DFT results

Compound, Space group, Theory, Calculated energy band gap [eV]
CSi2Ge2, Cm, HSE12s, 0.00